First-principles data

crystal & space group & system & functional & remark & activation energy for P-vacancy-mediated diffusion at equilibrium under Mo-rich conditions, referenced to the most stable site [eV] & equilibrium activation energy Q for diffusion via P vacancies in the P-rich limit, measured from its lowest-energy site [eV] \\
\hline
MoP & P-6m2 & dissolved Pt, rich limits set by the pure elements or spontaneous vacancies, ignoring other compounds & optB86b-vdW on r2SCAN geometries & the same calculation in r2SCAN missed its lab check & 3.32 & 6.95 \\